DFT results

| compound | symmetry | functional | formation energy from the elements [eV per atom] |
|---|---|---|---|
| Hf6Os7Al16 | Fm-3m | r²SCAN | -0.6 |
| DyGa3 | R-3m | r²SCAN | -0.6 |
| Sc6Cu5Ga | Cmmm | r²SCAN | -0.3 |
| Au4In3 | I4/mmm | r²SCAN | -0.2 |
| LaPd3Rh4O12 | Im-3 | r²SCAN | -1.2 |
| RbLiErCl5 | C2/c | r2SCAN+rVV10 | -2.5 |
| Cs2AcPuS4 | P2/m | r2SCAN+rVV10 | -2.1 |
| TlBeCrTe3 | P21/m | r2SCAN+rVV10 | -0.4 |
| Ca3SiN3F | C2/c | r²SCAN | -1.9 |
| Y8Ag2Zn | C2/m | r²SCAN | -0.2 |
| La2MgIr4Sb3 | P-4m2 | r²SCAN | -0.8 |
| Cs2Mg3F8 | C2/m | r²SCAN | -3.5 |